First-principles data

At the r2SCAN level, Ca4AsCl5 [Cmmm] shows an atomic volume of 27.7 Å^3/atom.